Calculations on a complex of a substitutional B impurity at the Mg site and a vacancy on the Mg sublattice (B_Mg–V_Mg) in MgO (magnesium oxide) (charge 0, spin 1/2, about Cs symmetry, nucleus: Mg with 6 O at 2.03 to 2.14 Å, 2.14 Å from the atom with the most spin, mean of 2 alike, the lower in isotropic coupling's size of 2 such) with HSE06 (remark: HSE06, which gave the structure, may spread the hole too far) yield a quadrupole coupling eQVzz/h of ²⁵Mg of -5.08 MHz, a field-gradient asymmetry η of 0.47, a net spin on the atom (in its Voronoi cell) of -0.004 electrons, a net s spin on the atom (in its PAW sphere) of -0.001 electrons, a net p spin on the atom (in its PAW sphere) of -0.001 electrons and a net d spin on the atom (in its PAW sphere) of -0.001 electrons.
Calculations on the elementary step Ta(CH3OH)(CH3O)3(NH)(ad) → Ta(CH3O)3(NH)(ad) + CH3OH(ad) on ε-TaN(10-11) terminated by N atoms with harmonic transition-state theory on rev-vdW-DF2 (remark: this method missed its lab check on barriers) yield a log10 of the forward rate constant in s⁻¹ (200 °C) of 10.1, a log10 of the forward rate constant in s⁻¹ (300 °C) of 10.7, a log10 of the forward rate constant in s⁻¹ (400 °C) of 11.0 and a log10 of the backward rate constant in s⁻¹ (300 °C, per site at unit coverages) of 1.7.
With rev-vdW-DF2, we obtain for the band of the bend of OH bonded to Si (mixed with the Si-O stretch of OH bonded to Si; motion of the slab's own bonds; 4 modes per cell) at the reacting site before the step O-H* + RuCpEt(CO)2 → O-Ru(C5H5)(CO)2* + C2H6 on hydroxylated α-cristobalite SiO2(101) (single silanols, 4.9 OH/nm²) (1.6 nm² cell) (remark: not checked against measurements) an infrared intensity (per cell, field normal to the surface) of 44 km/mol.
Calculations on Li on Ga's site next to P on N's site in wurtzite GaN in P63mc (charge -2) with r2SCAN (remark: such values missed their lab check, which had only other elements) yield an initial-state Ga 2p binding-energy shift from the perfect crystal (mean over 3 atoms 2.9 Å from the defect's centre) of -0.78 eV, an initial-state Ga 2p binding-energy shift from the perfect crystal (mean over 5 atoms 3.2 Å from the defect's centre) of -0.94 eV and an initial-state Ga 2p binding-energy shift from the perfect crystal (mean over 3 atoms 3.7 Å from the defect's centre) of -0.94 eV.